Simulation summary

Q: What does DFT (r2SCAN) give for Y6Ir5Au (Immm)?
A: The field gradient Vzz (Au) is -2.26 ×10²¹ V/m², the field gradient's asymmetry (Au) is 0.47, the quadrupole coupling size (Au) is 29.9 MHz and the highest NQR line (Au) is 15.5 MHz.

Q: What does DFT (r2SCAN) give for Cu2Au2Ga (C2/c)?
A: The quadrupole coupling size (Au) is 157 MHz and the highest NQR line (Au) is 82.5 MHz.

Q: What does DFT (r2SCAN) give for CuMg2AlSe4 (I-42m)?
A: The powder d is 0.93 pm/V, the largest d with pump and harmonic polarised alike is 1.27 pm/V and the Miller ratio is 0.011 pm/V.

Task: estimate the DFT (r2SCAN) result for CuAlTeS (Cc) (remark: signs depend on the cell's orientation).
Answer: electrons' part of the Pockels coefficient (r51) 0.44 pm/V and electrons' part of the Pockels coefficient (r13) 0.43 pm/V